Calculated properties

DFT (r2SCAN) run on Ga2PtRh3 in P2/m, No. 10 finished: average QTAIM charge of Rh = -0.32 e, average QTAIM charge of Pt = -0.42 e, average QTAIM charge of Ga = 0.69 e
DFT (r2SCAN) run on TaGaBa2O6 in R-3m, No. 166 finished: hull distance = 42 meV atom⁻¹, energy of cohesion = 6.16 eV/atom, density ρ = 7.47 g/cm^3, energy of formation including the spin-orbit interaction = -2.970 eV/atom
r2SCAN+SOC run on CdYCsF6 in Imma, No. 74 finished: r2SCAN band gap with spin-orbit coupling = 5.12 eV
DFT (r2SCAN) run on CuPtLa2Ge4 in Amm2, No. 38 finished: La 5d projected DOS at the Fermi level (states/eV per La atom) = 0.34, La 4f projected DOS at the Fermi level (states/eV per La atom) = 0.093, Pt 5d projected DOS at the Fermi level (states/eV per Pt atom) = 0.21, Cu 3d projected DOS at the Fermi level (states/eV per Cu atom) = 0.12, Ge 4s projected DOS at the Fermi level (states/eV per Ge atom) = 0.048, Ge 4p projected DOS at the Fermi level (states/eV per Ge atom) = 0.25